{"formula": "strontium zirconium titanium oxide Sr3ZrTi2O9", "sg": "P-3m1, #164", "case": "ε_biax = +1.5% in the (11-20) plane", "xc": "B3LYP", "theoretical band gap [eV]": 3.92}
{"formula": "aluminum hafnium carbide Al4Hf3C6", "sg": "R-3m, #166", "case": "+1.5% biaxial strain in (0001), no Poisson relaxation", "xc": "GGA-PBEsol", "mean distance to the nearest neighbour [Å]": 2.129, "shortest distance from Al to its first shell of neighbours [Å]": 1.949, "longest distance from Al to its first shell of neighbours [Å]": 2.183}